Relaxed structures from a DFT study of S on C's site at the 90° Shockley partial in C (Fd-3m)

They can include metastable forms and reference structures, such as a clean host or a free molecule. Learned potentials proposed many of the starting structures, and made any amorphous part.

The defect in the dipole's cell (C575S), relaxed in r2SCAN:
576
Lattice="12.3639 -12.4029 0.0097 13.8274 12.4029 -0.0127 0 0 10.0687" pbc="T T T"
C 12.925 -10.568 0.013
C 14.336 -10.036 0.016
C 9.91 -8.526 0.008
C 14.277 -8.492 0.013
C 11.362 -7.993 0.01
C 15.701 -7.96 0.011
C 6.917 -6.47 0.009
C 11.339 -6.441 0.01
C 15.689 -6.434 0.011
C 12.798 -5.925 0.012
C 17.13 -5.929 0.006
C 12.817 -4.38 0.013
C 17.149 -4.411 0.016
C 5.401 -3.85 0.003
C 14.282 -3.872 0.014
C 18.601 -3.943 0.033
C 9.895 -3.845 0.008
C 9.957 -2.29 0.012
C 14.346 -2.331 0.017
C 2.363 -1.814 0.013
C 11.473 -1.791 0.013
C 15.807 -1.828 0.022
C 15.887 -0.277 0.039
C 2.198 -0.246 0.03
C 11.62 -0.244 0.024
C 0.711 0.265 0.012
C 4.98 0.317 0.046
C 13.1 0.262 0.016
C 13.242 1.808 0.013
C 17.616 1.755 0.02
C 22.374 1.756 -0.003
C 4.833 1.893 0.007
C 8.995 1.929 0.021
C 19.242 2.201 0.025
C 14.728 2.319 0.013
C 23.81 2.327 -0.002
C 10.427 2.376 0.01
C 19.257 3.8 0.009
C 10.484 3.901 0.007
C 14.809 3.863 0.008
C 20.752 4.34 0
C 11.931 4.395 0.005
C 16.294 4.37 0.008
C 7.641 5.946 -0.001
C 11.956 5.926 0.002
C 16.316 5.924 0.003
C 9.083 6.434 0.009
C 13.401 6.441 0
C 17.788 6.441 0.002
C 9.082 7.943 0.019
C 13.386 7.982 -0.004
C 17.768 8.008 -0.003
C 10.509 8.46 -0.007
C 14.823 8.506 -0.004
C 14.76 10.053 -0.006
C 18.647 -2.428 0.054
C 20.085 -1.948 0.098
C 17.295 0.224 0.087
C 8.772 0.446 0.177
C 20.39 -0.464 0.361
C 7.271 0.457 0.844
C 21.906 -0.45 1.075
C 6.944 1.944 1.141
C 7.661 -3.817 1.234
C 7.673 -2.235 1.205
C 22.125 -1.945 1.249
C 24.751 0.244 1.242
C 5.481 4.459 1.233
C 12.597 10.032 1.246
C 10.752 -10.588 1.264
C 12.176 -10.051 1.269
C 12.108 -8.505 1.269
C 16.425 -8.469 1.263
C 9.146 -8.031 1.266
C 13.544 -7.981 1.27
C 9.127 -6.454 1.264
C 13.524 -6.44 1.27
C 17.843 -6.439 1.259
C 19.288 -5.961 1.27
C 6.178 -5.943 1.268
C 10.601 -5.928 1.269
C 14.97 -5.924 1.27
C 19.297 -4.465 1.283
C 6.169 -4.35 1.258
C 10.616 -4.368 1.27
C 14.99 -4.391 1.272
C 20.728 -3.972 1.308
C 12.1 -3.862 1.273
C 16.441 -3.894 1.273
C 20.728 -2.476 1.337
C 16.495 -2.358 1.275
C 3.132 -2.321 1.273
C 12.165 -2.315 1.277
C 17.943 -1.883 1.282
C 4.591 -1.762 1.282
C 13.649 -1.808 1.278
C 9.261 -1.742 1.253
C 13.759 -0.26 1.287
C 18.035 -0.316 1.271
C 4.437 -0.199 1.343
C 9.511 -0.191 1.316
C 15.221 0.244 1.287
C 2.893 0.293 1.302
C 10.966 0.282 1.291
C 19.889 1.685 1.318
C 11.095 1.831 1.274
C 15.413 1.793 1.278
C 2.713 1.856 1.268
C 21.536 2.212 1.258
C 12.557 2.331 1.273
C 16.945 2.301 1.281
C 4.1 2.404 1.26
C 8.325 2.474 1.251
C 17.017 3.847 1.272
C 21.49 3.811 1.255
C 12.632 3.873 1.267
C 8.346 3.959 1.26
C 18.523 4.333 1.272
C 9.784 4.424 1.264
C 14.097 4.383 1.266
C 9.801 5.934 1.266
C 14.124 5.927 1.261
C 18.531 5.92 1.262
C 11.239 6.439 1.261
C 15.585 6.444 1.26
C 11.229 7.964 1.256
C 15.567 7.996 1.256
C 12.653 8.492 1.253
C 17.022 8.527 1.256
C 14.007 10.567 1.25
C 13.861 12.138 1.25
C 19.528 0.154 1.427
C 7.368 -0.159 2.319
C 22.503 0.195 2.424
C 6.204 2.47 2.437
C 12.928 -10.568 2.528
C 14.338 -10.034 2.533
C 9.906 -8.53 2.523
C 14.277 -8.493 2.529
C 11.36 -7.996 2.526
C 15.7 -7.967 2.527
C 6.917 -6.469 2.525
C 11.338 -6.443 2.527
C 15.687 -6.441 2.527
C 8.39 -5.928 2.52
C 12.797 -5.926 2.528
C 17.124 -5.938 2.522
C 12.817 -4.381 2.53
C 17.138 -4.427 2.529
C 8.394 -4.342 2.512
C 18.577 -3.963 2.531
C 14.282 -3.873 2.531
C 5.433 -3.821 2.522
C 9.889 -3.838 2.529
C 18.594 -2.477 2.542
C 22.833 -2.408 2.515
C 9.94 -2.28 2.535
C 14.347 -2.332 2.533
C 5.391 -2.221 2.515
C 2.355 -1.817 2.526
C 11.465 -1.787 2.54
C 15.81 -1.833 2.533
C 7.019 -1.7 2.452
C 15.921 -0.283 2.529
C 24.046 -0.295 2.471
C 2.192 -0.246 2.536
C 17.387 0.188 2.51
C 0.716 0.264 2.517
C 17.644 1.743 2.546
C 13.241 1.809 2.536
C 22.34 1.757 2.49
C 4.808 1.943 2.526
C 8.963 1.877 2.52
C 14.729 2.32 2.533
C 23.8 2.318 2.503
C 10.411 2.353 2.529
C 19.259 3.809 2.545
C 10.476 3.89 2.523
C 14.81 3.865 2.527
C 6.202 3.966 2.474
C 20.754 4.342 2.52
C 11.927 4.389 2.523
C 16.297 4.375 2.525
C 7.632 4.453 2.511
C 11.953 5.923 2.519
C 16.318 5.93 2.52
C 7.641 5.951 2.522
C 9.084 6.434 2.528
C 13.399 6.44 2.518
C 17.795 6.449 2.518
C 9.084 7.939 2.538
C 13.384 7.981 2.513
C 17.779 8.025 2.513
C 10.505 8.465 2.518
C 14.821 8.505 2.513
C 14.757 10.051 2.509
C 11.857 10.545 2.499
C 19.979 -1.947 2.63
C 11.608 -0.243 2.56
C 8.819 0.316 2.557
C 13.093 0.262 2.551
C 19.244 2.227 2.572
C 5.03 0.446 2.698
C 19.653 -0.462 2.912
C 6.519 0.453 3.377
C 18.142 -0.445 3.627
C 21.96 -0.321 3.713
C 24.741 0.244 3.744
C 6.848 1.933 3.672
C 10.743 -10.591 3.776
C 12.173 -10.054 3.784
C 12.106 -8.507 3.785
C 16.423 -8.463 3.79
C 9.158 -8.012 3.783
C 13.543 -7.982 3.787
C 9.135 -6.446 3.78
C 13.524 -6.441 3.788
C 17.844 -6.437 3.778
C 6.178 -5.943 3.784
C 10.605 -5.924 3.784
C 14.969 -5.927 3.787
C 19.287 -5.949 3.789
C 6.169 -4.353 3.778
C 10.62 -4.367 3.786
C 14.989 -4.395 3.789
C 19.295 -4.446 3.797
C 20.731 -3.962 3.809
C 12.104 -3.861 3.789
C 16.437 -3.901 3.788
C 7.657 -3.817 3.77
C 20.723 -2.457 3.833
C 16.491 -2.376 3.791
C 3.122 -2.33 3.779
C 12.172 -2.315 3.793
C 7.665 -2.232 3.753
C 17.927 -1.928 3.776
C 22.1 -1.898 3.763
C 4.559 -1.763 3.778
C 13.661 -1.807 3.793
C 9.221 -1.742 3.814
C 13.791 -0.261 3.798
C 4.288 -0.192 3.84
C 15.276 0.245 3.789
C 2.844 0.287 3.805
C 10.914 0.288 3.827
C 20.129 1.72 3.838
C 11.085 1.832 3.795
C 15.432 1.792 3.79
C 2.709 1.86 3.785
C 12.555 2.33 3.79
C 16.955 2.293 3.784
C 21.585 2.288 3.779
C 4.1 2.42 3.787
C 8.289 2.393 3.761
C 17.021 3.847 3.783
C 21.524 3.844 3.775
C 8.328 3.922 3.769
C 12.631 3.873 3.784
C 18.522 4.347 3.788
C 9.775 4.405 3.779
C 14.098 4.383 3.782
C 5.484 4.456 3.754
C 9.796 5.922 3.781
C 14.124 5.927 3.778
C 18.53 5.926 3.779
C 11.237 6.431 3.776
C 15.584 6.444 3.776
C 11.229 7.957 3.77
C 15.565 7.994 3.772
C 12.653 8.491 3.768
C 17.017 8.523 3.771
C 12.598 10.034 3.761
C 14.01 10.568 3.764
C 13.864 12.137 3.754
C 9.364 -0.195 3.864
C 20.51 0.17 3.947
C 6.427 -0.178 4.831
C 12.925 -10.568 5.046
C 9.911 -8.525 5.042
C 14.278 -8.491 5.047
C 11.362 -7.993 5.045
C 15.701 -7.959 5.045
C 6.92 -6.465 5.043
C 11.339 -6.44 5.045
C 15.689 -6.432 5.045
C 8.393 -5.929 5.037
C 12.799 -5.924 5.046
C 17.131 -5.926 5.04
C 8.4 -4.351 5.028
C 12.82 -4.378 5.048
C 17.15 -4.406 5.047
C 14.287 -3.87 5.049
C 5.402 -3.85 5.037
C 9.896 -3.844 5.043
C 22.837 -2.424 5.019
C 5.343 -2.293 5.028
C 9.958 -2.289 5.047
C 2.363 -1.814 5.047
C 11.476 -1.79 5.049
C 15.83 -1.829 5.045
C 6.796 -1.725 4.963
C 15.992 -0.286 5.018
C 24.096 -0.289 5.001
C 17.55 0.201 4.97
C 22.651 0.187 4.959
C 0.711 0.265 5.045
C 17.694 1.748 5.012
C 13.248 1.808 5.048
C 22.373 1.758 5.028
C 4.833 1.893 5.042
C 14.737 2.318 5.044
C 23.81 2.327 5.031
C 10.426 2.377 5.045
C 6.206 2.451 4.969
C 19.267 3.814 5.043
C 10.484 3.901 5.041
C 14.812 3.864 5.041
C 6.197 3.957 5.003
C 20.757 4.348 5.034
C 7.631 4.443 5.025
C 11.931 4.396 5.04
C 16.298 4.374 5.037
C 7.64 5.946 5.032
C 11.956 5.927 5.036
C 16.317 5.926 5.035
C 9.084 6.43 5.039
C 13.401 6.442 5.034
C 17.789 6.443 5.036
C 9.084 7.935 5.046
C 13.386 7.983 5.03
C 17.769 8.009 5.031
C 10.509 8.458 5.022
C 14.823 8.507 5.03
C 14.76 10.053 5.028
C 11.864 10.541 5.013
C 14.336 -10.036 5.05
C 18.598 -3.923 5.055
C 18.64 -2.393 5.064
C 14.357 -2.327 5.05
C 20.088 -1.943 5.125
C 2.198 -0.246 5.064
C 11.624 -0.245 5.06
C 4.98 0.317 5.081
C 13.11 0.261 5.05
C 8.994 1.929 5.056
C 19.262 2.23 5.055
C 8.771 0.446 5.213
C 20.42 -0.459 5.372
C 7.271 0.457 5.879
C 21.914 -0.454 6.098
C 7.673 -2.234 6.239
C 6.944 1.944 6.176
C 10.754 -10.588 6.296
C 12.177 -10.051 6.303
C 12.108 -8.504 6.303
C 16.425 -8.468 6.297
C 9.149 -8.028 6.301
C 13.545 -7.98 6.305
C 9.129 -6.452 6.299
C 13.526 -6.437 6.304
C 17.843 -6.437 6.292
C 19.287 -5.956 6.3
C 6.179 -5.941 6.302
C 10.603 -5.927 6.303
C 14.973 -5.921 6.304
C 19.298 -4.458 6.308
C 10.618 -4.366 6.304
C 14.996 -4.385 6.306
C 6.17 -4.349 6.293
C 20.736 -3.985 6.327
C 12.104 -3.859 6.307
C 16.45 -3.886 6.306
C 7.661 -3.816 6.269
C 20.746 -2.504 6.349
C 3.132 -2.321 6.307
C 12.172 -2.313 6.31
C 16.516 -2.345 6.308
C 22.133 -1.951 6.274
C 17.969 -1.866 6.314
C 4.591 -1.762 6.317
C 13.665 -1.805 6.308
C 9.261 -1.741 6.287
C 13.796 -0.261 6.303
C 18.126 -0.3 6.264
C 15.297 0.249 6.29
C 24.751 0.244 6.27
C 2.893 0.293 6.337
C 10.968 0.282 6.324
C 19.92 1.696 6.345
C 11.097 1.832 6.308
C 15.442 1.794 6.295
C 2.713 1.856 6.302
C 21.542 2.216 6.292
C 12.56 2.331 6.305
C 16.97 2.304 6.284
C 4.1 2.405 6.294
C 8.324 2.475 6.285
C 17.026 3.849 6.29
C 21.496 3.816 6.29
C 12.633 3.873 6.3
C 8.345 3.96 6.294
C 18.528 4.341 6.303
C 9.784 4.424 6.298
C 14.099 4.383 6.298
C 5.481 4.46 6.268
C 9.802 5.933 6.299
C 14.125 5.927 6.294
C 18.534 5.924 6.296
C 11.239 6.439 6.294
C 15.585 6.444 6.293
C 11.229 7.964 6.289
C 15.567 7.996 6.291
C 12.653 8.492 6.286
C 17.022 8.527 6.291
C 12.597 10.032 6.278
C 14.007 10.567 6.283
C 13.86 12.138 6.281
C 4.437 -0.199 6.377
C 9.512 -0.191 6.35
C 19.606 0.154 6.432
C 7.368 -0.159 7.353
C 8.395 -4.342 7.546
C 22.838 -2.409 7.548
C 5.391 -2.221 7.549
C 7.019 -1.7 7.487
C 24.053 -0.294 7.502
C 22.526 0.194 7.459
C 17.407 0.268 7.473
C 22.349 1.756 7.524
C 23.803 2.32 7.537
C 6.204 2.471 7.471
C 6.202 3.967 7.508
C 7.632 4.454 7.545
C 13.384 7.981 7.547
C 17.779 8.025 7.548
C 14.821 8.505 7.547
C 14.756 10.051 7.543
C 11.861 10.545 7.531
C 12.928 -10.567 7.562
C 14.338 -10.033 7.567
C 9.908 -8.529 7.557
C 14.278 -8.492 7.563
C 11.361 -7.995 7.56
C 15.701 -7.965 7.561
C 6.919 -6.467 7.559
C 11.339 -6.442 7.561
C 15.689 -6.438 7.561
C 8.391 -5.927 7.554
C 12.8 -5.924 7.563
C 17.126 -5.934 7.557
C 12.821 -4.378 7.564
C 17.144 -4.42 7.563
C 18.586 -3.959 7.564
C 14.29 -3.868 7.565
C 5.433 -3.821 7.557
C 9.89 -3.838 7.562
C 18.63 -2.468 7.57
C 9.942 -2.279 7.568
C 14.36 -2.324 7.567
C 20.043 -1.978 7.616
C 2.354 -1.817 7.56
C 11.469 -1.786 7.572
C 15.835 -1.821 7.566
C 15.954 -0.271 7.56
C 2.192 -0.246 7.57
C 11.616 -0.243 7.586
C 0.715 0.265 7.551
C 8.819 0.317 7.591
C 13.11 0.263 7.572
C 13.249 1.808 7.562
C 17.647 1.782 7.557
C 4.808 1.943 7.561
C 8.963 1.878 7.554
C 19.257 2.233 7.596
C 14.738 2.317 7.558
C 10.412 2.353 7.562
C 19.265 3.812 7.577
C 10.476 3.89 7.557
C 14.813 3.863 7.556
C 20.757 4.344 7.554
C 11.928 4.389 7.557
C 16.3 4.37 7.554
C 11.953 5.923 7.553
C 16.32 5.928 7.552
C 7.641 5.953 7.555
C 9.086 6.433 7.562
C 13.399 6.439 7.552
C 17.796 6.448 7.552
C 9.087 7.936 7.57
C 10.508 8.464 7.551
C 5.029 0.446 7.732
C 19.884 -0.515 7.759
C 6.519 0.453 8.411
C 6.848 1.933 8.706
C 10.745 -10.591 8.811
C 12.173 -10.053 8.819
C 12.106 -8.506 8.82
C 16.423 -8.463 8.824
C 9.158 -8.013 8.818
C 13.543 -7.982 8.822
C 9.135 -6.447 8.815
C 13.525 -6.439 8.822
C 17.845 -6.436 8.812
C 6.177 -5.945 8.818
C 10.605 -5.924 8.819
C 14.971 -5.925 8.821
C 19.289 -5.95 8.823
C 6.169 -4.354 8.813
C 10.62 -4.367 8.819
C 14.992 -4.391 8.824
C 19.3 -4.448 8.833
C 20.737 -3.962 8.845
C 12.104 -3.86 8.822
C 16.442 -3.896 8.826
C 7.657 -3.818 8.804
C 16.501 -2.36 8.833
C 3.122 -2.33 8.813
C 12.173 -2.315 8.825
C 7.665 -2.232 8.787
C 17.967 -1.979 8.845
C 22.115 -1.9 8.803
C 4.559 -1.763 8.812
C 13.662 -1.805 8.824
C 9.222 -1.742 8.847
C 13.787 -0.258 8.824
S 18.335 -0.268 8.837
C 22.001 -0.321 8.76
C 24.743 0.244 8.781
C 2.843 0.287 8.839
C 15.262 0.251 8.825
C 11.088 1.832 8.826
C 15.423 1.795 8.822
C 2.708 1.86 8.82
C 12.558 2.329 8.821
C 16.937 2.298 8.822
C 21.589 2.284 8.812
C 4.1 2.42 8.821
C 8.289 2.394 8.795
C 17.017 3.847 8.818
C 21.524 3.841 8.809
C 8.329 3.923 8.803
C 12.632 3.872 8.816
C 18.52 4.342 8.823
C 9.775 4.406 8.814
C 14.099 4.381 8.815
C 5.484 4.457 8.788
C 9.796 5.925 8.817
C 14.124 5.925 8.811
C 18.53 5.923 8.814
C 11.237 6.432 8.811
C 15.584 6.441 8.81
C 11.229 7.957 8.806
C 15.565 7.992 8.806
C 12.653 8.491 8.804
C 17.017 8.522 8.806
C 12.598 10.035 8.797
C 14.01 10.568 8.8
C 13.864 12.138 8.79
C 20.74 -2.46 8.864
C 4.288 -0.192 8.874
C 9.366 -0.195 8.895
C 20.578 0.149 8.934
C 10.918 0.288 8.857
C 20.134 1.701 8.863
C 6.427 -0.178 9.865
C 6.796 -1.726 9.997
C 24.101 -0.289 10.045
C 22.66 0.187 10.01
C 6.206 2.451 10.003
C 6.198 3.956 10.037
C 8.392 -5.932 10.071
C 8.399 -4.352 10.063
C 22.837 -2.424 10.06
C 5.343 -2.293 10.062
C 7.631 4.444 10.059
C 11.865 10.541 10.053
